Simulation summary

NiSn₁₇OSe₃₅ (#8)
functional: r2SCAN+rVV10
heat of formation: -0.44 eV/atom

K₆SbCl₃ (#31), point defect S_Cl
functional: the study of a defect (r2SCAN+rVV10, against HSE06's band edges, with one trapped carrier's self-interaction removed)
E_f(defect) at E_F = (E_V + E_C)/2 for the most favorable chemical potentials: -0.04 eV

Ba₂Pt₂SiP (#4)
functional: r²SCAN
mean atomic volume: 24.1 Å^3/atom

GaAs containing 10^19.62 Be atoms/cm³, grown at 725 °C and anion richness 0 (0 = anion-poor, 1 = anion-rich)
functional: r2SCAN
log10 of the hole concentration in cm⁻³: 19.62
log₁₀(compensating charge density/cm⁻³): 13.82
μ − μ_sat: 0.0353 eV

Ac₂BiTe (#166), (10-14) facet
functional: RPBE
RPBE ΔE_ads(*H): 0.20 eV
*CO adsorption energy ΔE from RPBE: -0.45 eV
relative adsorption energy E_ad(H) − E_ad(CO) at the RPBE level: 0.66 eV

0.85 µm of In2AsP, doped to 1e15 cm⁻³
functional: diode avalanche simulation with ionisation coefficients from HSE06-matched PBE bands and PBE phonons
voltage at breakdown: 32.5 V

rock-salt LaN (#225), (100) facet
functional: GGA-PBE
surface energy γ: 0.49 J/m²

PTeI (#186)
functional: vdW-DF3-opt2
computed direct gap E_g^dir: 0.83 eV

Cs₆LaSc(AsO₄)₄ (#12)
functional: r²SCAN
remark: with a line 88% as strong at 747 cm⁻¹
position of the strongest infrared absorption line: 807 cm⁻¹

HoNiCuSi₂ (#129)
functional: r²SCAN
remark: 4f moments left out
magnetic moment: 0.00 μ_B/atom

L10 PdCd, (100) facet
functional: GGA-PBE
surface energy γ: 1.10 J/m²

NV⁻ in 3C-SiC with side Sn+Sn+Sn at (−2, −2, 0)% strain
functional: PBE
zero-phonon line: 1.525 eV
HR factor S: 2.84
Stark difference dipole along z: 2.14 D

ScAl₂N₃ (#36)
functional: r²SCAN
mean atomic volume: 11.5 Å^3/atom

GeS₃Cl (#155)
functional: r2SCAN+D4
mean atomic volume: 29.1 Å^3/atom

Na₂BaTe₂ (#164), (0001) facet
functional: r2SCAN+rVV10
ionization potential (IP): 4.03 eV

Th₂GeS (#129)
functional: GGA-PBE
magnetic moment: 0.00 μ_B/atom

KLaBe₄N₄ (#140)
functional: r²SCAN
magnetic moment: 0.00 μ_B/atom

ZrCuSiP (P4/nmm), (001) surface
functional: r²SCAN
remark: on the P side of (001), nearest to P
activation barrier E_a for dissociative adsorption of NH₃(g) calculated with the r2SCAN functional: 0.51 eV
activation barrier E_a for NH₃(ads) dissociation calculated with the r2SCAN functional: 1.18 eV
r2SCAN transition-state energy for NH₃ dissociation: 0.51 eV
r2SCAN dissociative adsorption energy of NH₃ (adjacent fragments): -0.49 eV

Cu₂HfCl₆ (#147), (10-12) facet
functional: rev-vdW-DF2
surface energy γ: 0.15 J/m²

Ca point defect in the GaN host
functional: HSE06 with charge correction, and PBE+U band edges corrected to HSE06
defect level position above E_v: 0.7642 eV

Sr2Sb2O7 (Imma)
functional: r²SCAN
electronic dielectric permittivity ε_el (r2SCAN meta-GGA): 3.70

ZnNiO₃ (#148)
functional: r²SCAN
computed direct gap E_g^dir: 1.30 eV

MgRhSb (#62)
functional: r²SCAN
heat of formation: -0.51 eV/atom

NV⁻ in diamond with side Si+Si+Si at (+2, +2, 0)% strain, 0.5% ¹³C and 10% ²⁹Si
functional: r2SCAN hyperfine tensors
nuclear-spin memory qubits per defect center: 0.462

Th₂Al (#140)
functional: GGA-PBE
mean atomic volume: 28.2 Å^3/atom

Y₃InO₆ (#146), NSP calculation
functional: r²SCAN
heat of formation: -3.34 eV/atom

Sc₃AlH (#221), (110) facet
functional: r2SCAN+rVV10
work function Φ: 2.94 eV

Zn₃Be₂Te₅ (#5)
functional: HSE
heat of formation: -0.56 eV/atom

Cd₂P₂O₇ (#12)
functional: r2SCAN+D4
heat of formation: -2.16 eV/atom

chalcopyrite InGaP2 (I-42d)
functional: HSE
computed bandgap energy: 2.04 eV
observed: Ga0.5In0.5P (alloy, F-43m): band gap = 1.9 eV (298 K, direct, random alloy (disordered Ga/In))

BaY₂MgO₅ (#71), (013) facet
functional: r²SCAN
surface energy γ: 1.10 J/m²

Na₃TaI₂F₆ (#2)
functional: r2SCAN+rVV10
mass density: 4.03 g/cc
decomposition energy (negative if stable): 20 meV per atom
E_coh per atom: 4.46 eV/atom